compound	case	method	remark	E_seg at the most stable site vs. the same site type in bulk CuAl₂ (negative if bound) [eV]
Mo substituting for Cu at the (101)[010] symmetric tilt grain boundary in θ-CuAl2	1.08 solute atoms per nm²	r2SCAN meta-GGA	not checked against measurements; a lower structure of the clean boundary exists; the functionals disagree on the sign	-0.26